First-principles data

With LDA, we obtain for NbVO5 in P21/m (remark: doubtful: it includes the strain energy of another functional's geometry) a ΔE_mix vs. P21/m V2O5 and P21/m Nb2O5 of 38.68 meV/atom.
With LDA, we obtain for Nb3VO10 in Pm (remark: doubtful: it includes the strain energy of another functional's geometry) a ΔE_mix vs. P21/m V2O5 and P21/m Nb2O5 of 29.48 meV/atom.
Calculations on NbV3O10 in Pm with r2SCAN+D3(BJ) (remark: doubtful: the cell and its end members may not have kept one structure) yield a ΔE_mix vs. P21/m V2O5 and P21/m Nb2O5 of 14.42 meV/atom.